{"compound": "CaIn", "space_group": "I4/mmm", "system": "at the r2SCAN equilibrium geometry", "method": "r²SCAN + Boltzmann transport with a constant mean free path", "remark": "this method missed its lab check; a component's sign depends on the scattering that is assumed; so anisotropic that a polycrystal's value can lie far from the mean", "low-field Hall coefficient R0 for H ∥ a at T = 295 K [×10⁻¹⁰ m³/C]": 2.79, "RH (ordinary, B → 0, B ∥ c, T = 295 K, negative if electron-like) [×10⁻¹⁰ m³/C]": 3.14, "directional mean of the ordinary Hall coefficient for ωcτ ≪ 1 at 295 K (RH < 0 for electrons) [×10⁻¹⁰ m³/C]": 2.91}
{"compound": "Lu5Ir3", "space_group": "P63/mcm", "system": "r2SCAN structure", "method": "PBEsol + Boltzmann transport with a constant relaxation time", "remark": "the same calculation in r2SCAN missed its lab check on Hall coefficients for a constant mean free path; the mean Hall coefficient's sign depends on the scattering that is assumed; may not be converged", "low-field Hall coefficient R0 for H ∥ a at T = 295 K [×10⁻¹⁰ m³/C]": 1.10, "RH (ordinary, B → 0, B ∥ c, T = 295 K, negative if electron-like) [×10⁻¹⁰ m³/C]": 0.696, "directional mean of the ordinary Hall coefficient for ωcτ ≪ 1 at 295 K (RH < 0 for electrons) [×10⁻¹⁰ m³/C]": 0.963}